Simulation summary

amorphous InGaZnO4 of low density (5.24 g/cm³), O atom (bonded to 2 In and 1 Ga; 3.06 Å from the defect) at interstitial H (charge +1; as a hydroxyl; nearest metals In at 2.6 Å, In at 2.6 Å, In at 2.9 Å, Ga at 3.1 Å and In at 3.1 Å)
functional: LAK on r2SCAN geometries
remark: such values missed their lab check; a learned potential made the glass
¹⁷O quadrupolar coupling constant C_Q: 3.94 MHz